Relaxed structures from a DFT study of the reaction MoI4* → MoI3* + I* on Si-terminated tetragonal MoSi2(112) precovered with 7.3 H per nm²

They can include metastable forms and reference structures, such as a clean host or a free molecule. Learned potentials proposed many of the starting structures, and made any amorphous part.

A slab (H9Mo24Si60), relaxed in rev-vdW-DF2 with the first 48 atoms held:
93
Lattice="12.8556 0 0 -3.222 9.6417 0 0 0 25" pbc="T T F"
Si 3.178 3.18 6
Si 9.606 3.18 6
Si -0.039 6.394 6
Si 6.389 6.394 6
Si 3.172 9.608 6
Si 9.6 9.608 6
Si 5.609 2.397 6.673
Si 12.036 2.397 6.673
Si 2.392 5.611 6.673
Si 8.82 5.611 6.673
Si -0.825 8.825 6.673
Si 5.603 8.825 6.673
Mo 1.581 1.583 7.321
Mo 8.009 1.583 7.321
Mo 4.793 4.797 7.321
Mo 11.22 4.797 7.321
Mo 1.576 8.011 7.321
Mo 8.004 8.011 7.321
Si 3.982 0.769 7.968
Si 10.41 0.769 7.968
Si 0.765 3.983 7.968
Si 7.193 3.983 7.968
Si 3.977 7.197 7.968
Si 10.404 7.197 7.968
Si 3.196 3.199 8.641
Si 9.624 3.199 8.641
Si -0.02 6.413 8.641
Si 6.407 6.413 8.641
Si 3.191 9.627 8.641
Si 9.619 9.627 8.641
Mo 5.597 2.385 9.289
Mo 12.024 2.385 9.289
Mo 2.38 5.599 9.289
Mo 8.808 5.599 9.289
Mo -0.836 8.813 9.289
Mo 5.591 8.813 9.289
Si 1.57 1.571 9.937
Si 7.997 1.571 9.937
Si 4.781 4.785 9.937
Si 11.209 4.785 9.937
Si 1.564 7.999 9.937
Si 7.992 7.999 9.937
Si 4 0.787 10.609
Si 10.428 0.787 10.609
Si 0.784 4.001 10.609
Si 7.212 4.001 10.609
Si 3.995 7.215 10.609
Si 10.423 7.215 10.609
Mo 3.178 3.2 11.284
Mo 9.605 3.178 11.316
Mo -0.03 6.389 11.271
Mo 6.422 6.409 11.345
Mo 3.185 9.615 11.27
Mo 9.608 9.631 11.272
Si -0.81 8.832 11.841
Si 5.599 2.394 11.868
Si 12.022 2.405 11.891
Si 8.795 5.637 11.921
Si 5.619 8.801 11.907
Si 2.378 5.605 11.983
Si 7.978 1.55 12.608
Si -1.581 4.793 12.61
Si 8.068 8.051 12.594
Si 1.588 1.586 12.713
Si 4.734 4.787 12.662
Si 1.591 8.001 12.72
Mo 3.993 0.805 13.166
Mo 10.442 0.797 13.205
Mo 0.765 3.997 13.195
Mo 7.215 3.971 13.228
Mo -2.357 7.272 13.171
Mo 4.032 7.254 13.201
Si 6.295 0.022 13.837
Si 0.027 6.385 13.847
Si 9.606 9.554 13.83
Si 9.644 3.072 13.916
Si 3.135 3.237 13.887
Si 6.271 6.405 13.886
Si -0.676 8.833 14.332
Si 9.477 5.384 14.361
Si -0.445 2.157 14.525
Si 5.4 2.635 14.486
Si 5.313 9.249 14.495
H 7.944 3.04 14.593
H 6.633 4.941 14.677
H 7.263 7.175 14.746
H 10.306 0.178 14.848
Si 2.308 5.848 14.774
H 0.206 3.858 14.874
H 3.816 6.966 14.924
H -0.549 2.081 16.021
H 5.492 2.56 15.986
H 5.284 9.161 15.995
